monoclinic NiMnSe2S2 (space group Cm) by PET-OMat-S (machine-learned potential) (remark: doubtful: it includes the strain energy of another functional's geometry) => formation energy referenced to the C2/m phases of MnNiS4 and MnNiSe4 0.725 meV atom⁻¹